First-principles data

wurtzite BP (P6_3mc) by GFN1-xTB (tight binding) → Voigt–Reuss–Hill shear modulus 137.0 GPa, VRH Young's modulus 321.0 GPa, second-order elastic constant C11 360.8 GPa, second-order elastic constant C12 76.54 GPa, second-order elastic constant C13 43.34 GPa, second-order elastic constant C33 417.3 GPa; vs measured: BP (F-43m): shear modulus 136 GPa, Young's modulus 324 GPa
Sc2InGaO6 (R3) by SevenNet-0 (machine-learned potential) → Voigt–Reuss–Hill shear modulus 66.55 GPa, VRH Young's modulus 176.5 GPa, second-order elastic constant C11 282.4 GPa, second-order elastic constant C12 143.8 GPa, second-order elastic constant C13 113.0 GPa, second-order elastic constant C33 230.7 GPa
B7N2P3As2 (Imm2) by DFT-PBEsol → Voigt–Reuss–Hill shear modulus 153.5 GPa, VRH Young's modulus 361.2 GPa, isotropic Poisson ratio (VRH) 0.177, empirically estimated Vickers hardness 23.18 GPa, polycrystalline longitudinal sound velocity 9.934 km/s, shear sound speed (polycrystalline) 6.226 km/s
NaLaZr2O6 (P4/mmm) by MACE-MPA-0 (machine-learned potential) → Voigt–Reuss–Hill shear modulus 69.29 GPa, VRH Young's modulus 182.5 GPa, second-order elastic constant C11 295.8 GPa, second-order elastic constant C12 82.25 GPa, second-order elastic constant C13 105.8 GPa, second-order elastic constant C33 322.5 GPa
Ni3Au (R-3m) by SevenNet-l3i5 (machine-learned potential) → Voigt–Reuss–Hill shear modulus 54.45 GPa, VRH Young's modulus 147.7 GPa, second-order elastic constant C11 266.8 GPa, second-order elastic constant C12 147.1 GPa, second-order elastic constant C13 113.1 GPa, second-order elastic constant C33 261.2 GPa
InScO3 (C2/m) by SevenNet-0 (machine-learned potential) → Voigt–Reuss–Hill shear modulus 31.33 GPa, VRH Young's modulus 87.14 GPa, isotropic Poisson ratio (VRH) 0.391, polycrystalline longitudinal sound velocity 5.753 km/s, shear sound speed (polycrystalline) 2.435 km/s, elastic-constant Debye temperature T_D 348.1 K
TiS2 (P-3m1), using the SnS2 cell parameters by optB88-vdW → Voigt–Reuss–Hill shear modulus 16.93 GPa, VRH Young's modulus 35.46 GPa, second-order elastic constant C11 69.21 GPa, second-order elastic constant C12 2.95 GPa, second-order elastic constant C13 -0.59 GPa, second-order elastic constant C33 12.32 GPa
W5Ta (Cmmm) by MACE-MPA-0 (machine-learned potential) → Voigt–Reuss–Hill shear modulus 132.9 GPa, VRH Young's modulus 353.6 GPa
Ti4Al2CP (P-3m1) by MACE-MPA-0 (machine-learned potential) → Voigt–Reuss–Hill shear modulus 72.30 GPa, VRH Young's modulus 183.8 GPa, second-order elastic constant C11 192.5 GPa, second-order elastic constant C12 84.46 GPa, second-order elastic constant C13 101.9 GPa, second-order elastic constant C33 263.3 GPa
Cd2Mg2S3Se (Pmm2) by PET-MAD-S 1.6+D3(BJ) (machine-learned potential) → Voigt–Reuss–Hill shear modulus 17.51 GPa, VRH Young's modulus 47.72 GPa, isotropic Poisson ratio (VRH) 0.363, polycrystalline longitudinal sound velocity 4.621 km/s, shear sound speed (polycrystalline) 2.144 km/s, elastic-constant Debye temperature T_D 247.7 K
K3VBi2O9 (P4/mmm) by PET-OMat-S (machine-learned potential) → Voigt–Reuss–Hill shear modulus 67.88 GPa, VRH Young's modulus 155.5 GPa, second-order elastic constant C11 215.8 GPa, second-order elastic constant C12 38.09 GPa, second-order elastic constant C13 1.72 GPa, second-order elastic constant C33 158.1 GPa
Li4InH4 (I4/m) by PET-OMat-S (machine-learned potential) → Voigt–Reuss–Hill shear modulus 23.72 GPa, VRH Young's modulus 58.51 GPa, second-order elastic constant C11 54.75 GPa, second-order elastic constant C12 26.48 GPa, second-order elastic constant C13 24.71 GPa, second-order elastic constant C33 69.46 GPa
ordered Ge1.5Si1.5N4 (R-3m) by SevenNet-0 (machine-learned potential) → Voigt–Reuss–Hill shear modulus 153.4 GPa, VRH Young's modulus 386.2 GPa, second-order elastic constant C11 522.6 GPa, second-order elastic constant C12 159.9 GPa, second-order elastic constant C13 111.6 GPa, second-order elastic constant C33 587.8 GPa
ordered CdSe0.5Te0.5 (R3m), using the Hg2SeTe cell parameters by DFT-PBE → Voigt–Reuss–Hill shear modulus 14.17 GPa, VRH Young's modulus 37.43 GPa, second-order elastic constant C11 57.04 GPa, second-order elastic constant C12 24.96 GPa, second-order elastic constant C13 22.00 GPa, second-order elastic constant C33 61.80 GPa
Sn2GeSiO8 (Cmm2) by rigid-ion Morse (force field) → Voigt–Reuss–Hill shear modulus 136.5 GPa, VRH Young's modulus 346.0 GPa, isotropic Poisson ratio (VRH) 0.267, polycrystalline longitudinal sound velocity 8.306 km/s, shear sound speed (polycrystalline) 4.681 km/s, elastic-constant Debye temperature T_D 711.3 K
Sr2ZrSnO6 (Fm-3m) by DFT-PBEsol → Voigt–Reuss–Hill shear modulus 91.82 GPa, VRH Young's modulus 231.7 GPa, second-order elastic constant C11 319.5 GPa, second-order elastic constant C12 83.60 GPa, second-order elastic constant C44 77.60 GPa